Calculated properties

With HSE06 on r2SCAN geometries, we obtain for an H atom (neighbours In at 1.78 Å (which has 3 O); nearest O at 2.73 and 2.77 Å) at an O vacancy with one H 2.6 Å away (charge 0; as H on metal; the missing O was bonded to 4 In; the metals nearest to the vacant site are In at 2.1 Å, In at 2.2 Å, In at 2.6 Å, In at 2.7 Å and Ga at 3.6 Å) in amorphous InGaZnO4 of low density (5.53 g/cm³) (remark: not checked against measurements; a learned potential made the glass; this form is never the stable one in HSE06) an A_iso(¹H) of 64.7 MHz, a principal value of A(¹H) with the smallest magnitude of 63.2 MHz, an intermediate-magnitude principal value of the ¹H hyperfine tensor of 64.1 MHz and a largest-magnitude principal value of the ¹H hyperfine tensor of 66.8 MHz.